| Crystal | Symmetry | Case | experimental value | Functional | Remark | Result |
|---|---|---|---|---|---|---|
| Ga3InN4 | Amm2 | - | - | DFT-PBEsol | - | density 6.380 g/cm³; mean distance to the nearest neighbour 1.968 Å; lattice constant a 3.261 Å; lattice constant b 6.543 Å; lattice constant c 9.271 Å; mean distance from the In site to its 4 nearest neighbours 2.103 Å |
| La2BiTiO6 | Fm-3m | - | - | DFT (LDA) | - | density 7.439 g/cm³; mean distance to the nearest neighbour 2.146 Å; lattice constant a 8.258 Å; mean distance from the Bi site to its 6 nearest neighbours 2.216 Å |
| Co (cobalt) | Fm-3m | - | density = 8.7 g/cm³ (β, 293 K) | DFT-PBEsol | doubtful | density 9.427 g/cm³ |
| GeO2 (germanium dioxide) | C2/c | - | GeO2 (phase not stated): density = 4.25 g/cm³ | DFT-PBE | - | density 3.486 g/cm³; lattice constant a 9.251 Å; lattice constant b 5.064 Å; lattice constant c 9.287 Å; β of the conventional cell 113.6 ° |
| MgO (magnesium oxide) | Fm-3m | (001) in-plane biaxial strain of +3% | unstrained MgO (Fm-3m): density = 3.581 g/cm³ | DFT-PBEsol | - | density 3.440 g/cm³; mean distance to the nearest neighbour 2.069 Å; shortest distance from O to its first shell of neighbours 2.069 Å; longest distance from O to its first shell of neighbours 2.168 Å; strain normal to the (001) plane -1.686 % |
| ScB7P8 | Pmm2 | - | - | r2SCAN+D3(BJ) | - | density 2.438 g/cm³; mean distance to the nearest neighbour 1.907 Å; lattice constant a 3.290 Å; lattice constant b 13.72 Å; lattice constant c 5.561 Å; mean distance from the Sc site to its 3 nearest neighbours 2.342 Å |
| NbP2 (niobium diphosphide) | I4/mmm | - | NbP2 (C2/m): density = 5.392 g/cm³ (X-ray) | DFT-PBEsol | - | density 6.135 g/cm³; mean distance to the nearest neighbour 2.649 Å; lattice constant a 3.238 Å; lattice constant c 7.995 Å; mean distance from the P site to its 10 nearest neighbours 2.652 Å |
| Cr2WHfN4 | P3m1 | - | - | DFT-PBEsol | doubtful | density 11.60 g/cm³; mean distance to the nearest neighbour 2.082 Å; lattice constant a 2.811 Å; lattice constant c 21.87 Å; mean distance from the Hf site to its 6 nearest neighbours 2.282 Å |
| NaCrMoS4 | P2/m | - | - | DFT-PBE | doubtful | density 3.545 g/cm³; mean distance to the nearest neighbour 2.461 Å; lattice constant a 5.754 Å; lattice constant b 3.394 Å; lattice constant c 7.418 Å; β of the conventional cell 104.7 ° |
| TiSiO4 (titanium orthosilicate) | F-43m | - | - | DFT-PBE | - | density 1.834 g/cm³; mean distance to the nearest neighbour 1.669 Å |
| rock-salt GeSe | Fm-3m | - | a = 5.73 Å (high-temperature cubic B1); GeSe (orthorhombic, Pnma): density = 5.52 g/cm³ | DFT-PBEsol | - | density 5.873 g/cm³; mean distance to the nearest neighbour 2.778 Å; lattice constant a 5.555 Å; mean distance from the Ge site to its 6 nearest neighbours 2.778 Å |
| Ba2ZrTiO6 | Fm-3m | starting from the R3m structure | - | DFT-PBEsol | - | density 6.246 g/cm³; mean distance to the nearest neighbour 2.174 Å; lattice constant a 8.154 Å; shortest distance from Ti to another atom 1.983 Å |